First-principles data

With r²SCAN, we obtain for Ru substituting for Al at the Σ9 (221)[1-10] symmetric tilt grain boundary in CsCl-type NiAl (substituting on the most open Al site, one solute atom per 0.74 nm²) (remark: not checked against measurements) an E_seg vs. substitutional solute in bulk NiAl (E_seg < 0: segregation favored) of -0.34 eV.